{"compound": "Ru(dmpd)2 adsorbed on Ru(0001) precovered with 7.5 O per nm²", "system": "1.59 nm² cell, dmpd: 2,4-dimethylpentadienyl", "method": "rev-vdW-DF2", "minimum adsorbate–surface C–Ru distance [angstrom]": 2.19, "maximum Ru-C bond length within the adsorbate [angstrom]": 2.44, "longest intra-adsorbate C-C bond length [angstrom]": 1.51, "ruthenium–hydrogen bond length in the adsorbate [angstrom]": 1.93, "carbon–hydrogen bond length in the adsorbate [angstrom]": 1.16}